Computed values

theta-Al2O3 [C2/m], vacancy–vacancy complex (V_O–V_Al), charge -2, spin 1/2, on the Al site with 4 O at a mean 1.77 Å and the O site with 3 Al at a mean 1.83 Å, about Cs symmetry, nucleus: Al with 6 O at 1.81 to 2.08 Å, part of the defect, 7.49 Å from the atom with the most spin by DD-PBE0 on HSE06 geometries (remark: the isotropic part lacks core polarization) => isotropic ²⁷Al hyperfine coupling a 0.28 MHz, axial ²⁷Al hyperfine coupling b (A∥ = a + 2b) 0.05 MHz